First-principles data

CCHCH2CC + O → CCHCHCC + OH reaction with all species adsorbed on Ru(0001) / rev-vdW-DF2 (remark: not checked against measurements) / reaction energy at infinite separation of the adsorbed species 0.54 eV
β-Ga2O3 film (C2/m phase, (001) orientation, free-standing, 6 cation layers), indexed on a 12.2 × 3.0 × 5.8 Å cell, 2×1 cell, with 5 H2O taken up on each face per 37 Å² cell / LDA on r2SCAN+rVV10 geometries (remark: the same calculation in r2SCAN+rVV10 missed its lab check) / surface energy per unit area (mean of both faces, relative to the crystal and free H2O at 0 K) -1.78 J/m^2 / E_ads per H2O on the clean slab (negative if exothermic) -1.619 eV
cubic Au3Cd intermetallic (space group Pm-3m, no. 221), r2SCAN structure / PBEsol + Boltzmann transport with a constant relaxation time (remark: the same calculation in r2SCAN missed its lab check on Hall coefficients for a constant mean free path) / 295 K ordinary Hall coeff. (low field, − for electrons, + for holes) -0.349 ×10⁻¹⁰ m³/C
orthorhombic LaAl intermetallic (space group Cmcm, no. 63), r2SCAN structure, axes c < b < a / LAK + Boltzmann transport with a constant mean free path (remark: the same calculation in r2SCAN missed its lab check; so anisotropic that a polycrystal's value can lie far from the mean) / ordinary low-field Hall coefficient R_H for B ∥ a at 295 K (negative for electrons) -12.3 ×10⁻¹⁰ m³/C / ordinary R_H (B ∥ b, B → 0, 295 K) 17.0 ×10⁻¹⁰ m³/C / ordinary part of the weak-field Hall coefficient at 295 K for H//c (R_H < 0 if electron-like) -17.0 ×10⁻¹⁰ m³/C / direction-averaged ordinary low-field Hall coefficient R_H at 295 K (negative for electrons) -4.11 ×10⁻¹⁰ m³/C
amorphous InGaZnO4 (cooled at 270 K/ps), O atom (bonded to 2 In and 2 Ga at 1.89 to 2.23 Å), defect-free, quenched sample 3 / r2SCAN with semicore states (remark: such values missed their lab check; a learned potential made the glass) / ¹⁷O C_Q -2.01 MHz
amorphous In-Ga-Zn oxide (In:Ga:Zn = 1:1:4), O atom (bonded to 1 In and 3 Zn; 3.90 Å from the defect) at interstitial H (charge -1; as a hydroxyl; nearest metals Zn at 2.4 Å, Zn at 2.5 Å, Ga at 2.5 Å, Ga at 2.8 Å and In at 3.2 Å) / DFT (r2SCAN) (remark: such values missed their lab check; a learned potential made the glass; it may ionize in a larger cell; metals trap two of the electrons, and in HSE06 such forms are almost never as stable as charge +1; includes a lasting rearrangement of the glass) / ¹⁷O C_Q -3.27 MHz / quadrupolar asymmetry 0.87
symmetric [1-210] tilt GB on the (20-23) plane in hcp Hf / DFT-PBEsol (remark: not checked against measurements) / separation work 3.34 J/m^2
indium at the Σ17 (410)[001] symmetric tilt boundary in face-centered cubic copper, substituting for Cu 2.2 Å from the boundary plane, one solute atom per 0.79 nm² / DFT (r2SCAN) (remark: this method missed its lab check) / energy change on moving the solute from a substitutional site in bulk Cu to the segregation site -0.28 eV